{"formula": "InFeZr2", "sg": "P4/mmm", "xc": "rMS-RPBEl", "magnetic moment [μB/atom]": 0.16}
{"formula": "MnPtCuAl", "case": "(110) film, about 11 Å thick", "xc": "BEEF-vdW", "magnetic moment [μB/atom]": 0.97}